Relaxed structures from a DFT study of the aqueous equilibrium [Si(C2O4)2(OH)2]²⁻ + C2H2O4 ⇌ [Si(C2O4)3]²⁻ + 2 H2O; ligand, in any protonation state: oxalate

They can include metastable forms and fragments. Learned potentials proposed many of the starting structures.

A dissolved species (6 C, 12 O and 1 Si atoms, charge -2, singlet), relaxed in B3LYP-D4 in a continuum of water:
19
pbc="F F F"
Si -0.002 -0.001 0
O 0.106 1.727 -0.433
C -0.029 2.009 -1.701
O 0.023 3.117 -2.195
C -0.269 0.715 -2.52
O -0.435 0.702 -3.723
O -0.265 -0.328 -1.734
O 1.75 -0.261 -0.218
C 2.495 -0.063 0.836
O 3.702 -0.177 0.889
C 1.618 0.348 2.048
O 0.36 0.404 1.7
O 2.065 0.578 3.153
O -0.215 -1.736 0.36
C -1.423 -2.11 0.683
O -1.769 -3.238 0.969
C -2.39 -0.898 0.654
O -3.575 -0.977 0.906
O -1.746 0.19 0.326

A dissolved species with 12 outer waters (6 C, 24 H, 24 O and 1 Si atoms, charge -2, singlet), relaxed in B3LYP-D4 in a continuum of water:
55
pbc="F F F"
Si 0.031 0.184 -0.238
O -0.219 1.956 -0.184
C -0.513 2.521 -1.316
O -0.667 3.72 -1.486
C -0.613 1.472 -2.447
O -0.843 1.747 -3.605
O -0.384 0.278 -1.969
O 1.762 0.346 -0.654
C 2.586 0.414 0.348
O 3.801 0.471 0.263
C 1.814 0.387 1.69
O 0.54 0.229 1.471
O 2.346 0.502 2.776
O 0.178 -1.586 -0.378
C -0.909 -2.267 -0.152
O -1.025 -3.475 -0.243
C -2.065 -1.317 0.242
O -3.202 -1.692 0.464
O -1.651 -0.084 0.272
O 3.294 -3.138 -0.137
H 3.472 -4.037 -0.451
H 3.537 -2.542 -0.887
O 5.084 -1.839 1.584
H 4.52 -2.41 1.014
H 4.856 -0.94 1.284
O -2.002 4.905 -3.65
H -1.987 5.852 -3.445
H -1.469 4.484 -2.941
O -3.346 1.733 -1.599
H -3.822 2.41 -2.126
H -3.999 1.369 -0.966
O 1.657 -3.176 2.191
H 2.295 -2.794 2.834
H 2.103 -3.086 1.324
O 3.547 -1.949 3.873
H 3.128 -1.072 3.838
H 4.186 -1.921 3.12
O -4.459 3.728 -3.245
H -5.018 4.35 -2.755
H -3.614 4.217 -3.403
O 4.158 -1.295 -2.007
H 5.075 -1.505 -2.24
H 4.223 -0.552 -1.375
O -5.006 0.488 0.33
H -5.845 0.15 -0.019
H -4.442 -0.307 0.442
O -2.412 -4.6 1.975
H -2.105 -4.306 1.094
H -3.362 -4.409 1.979
O -0.881 -2.35 2.946
H -1.447 -3.115 2.721
H 0.015 -2.61 2.631
O -0.211 5.369 0.774
H -0.31 6.279 0.456
H -0.38 4.813 -0.015
